a single W adatom on Mo(110) with Cu in a quarter of its top layer / r²SCAN+rVV10 (remark: the added element's arrangement is assumed) / adatom–surface-atom exchange energy: -1.894 eV